Computed values

SnPbGe2 in Pmc21 by PET-OMat-S (machine-learned potential) -> E_form 0.15 eV/atom
AgPd₅Si in P4/mmm by hybrid DFT (HSE06) -> E_form -0.48 eV/atom
InGa2B2As5 in R3m by PET-MAD-S 1.6 (machine-learned potential) -> E_form -0.04 eV/atom
SrMgZnGa2 in I-4m2, at 2 GPa by HISS (remark: without LO-TO splitting) -> highest phonon wavenumber at q = 0 (without LO–TO splitting) 256 cm⁻¹
P₅Ta₃ in Cmcm by HSE03+SOC -> electronic DOS in a window of about ±0.4 eV centered on the Fermi energy 0.366 states/eV per atom
AcNa₂S₂Te₂Y in P2/m by DFT-PBEsol (remark: doubtful) -> electron effective mass 0.44 mₑ
HgTe₃Zn₂ in Imm2 by DFT (r2SCAN) -> atomic volume 30.7 Å³ per atom
half-Heusler BiRhTi by DFT (LDA) -> E_form -0.55 eV/atom
PdNi2Ga in P4/mmm by BLYP -> net spin moment 0.19 Bohr magnetons per atom
Ti5Mo in Cmmm by hybrid DFT (HSE06) -> atomic volume 16.9 Å³ per atom
CsTe₂Y in R3m by DFT (LDA) -> calculated E_gap 1.30 eV
2H-silicon carbide in P6₃mc by TASK -> calculated lowest direct bandgap 5.083 eV; vs observed: SiC (3C, F-43m): smallest direct gap 5.8 eV (X5v-X1c critical point transition, assigned with band calculation, reflectivity)
AgGdO₂ in R-3m by HSE12s -> net spin moment 1.75 Bohr magnetons per atom
Ga₃In₂P₄Sb in Imm2, in the Ga₃In₂As₄Sb lattice by DFT (LDA) -> calculated E_gap 0.00 eV
Al₂Ga₃In₃N₈ in R3m by HISS+SOC -> calculated lowest direct bandgap 2.082 eV
MoS₂SnTe₂ in C2 by hybrid DFT (HSE06) -> calculated E_gap 1.26 eV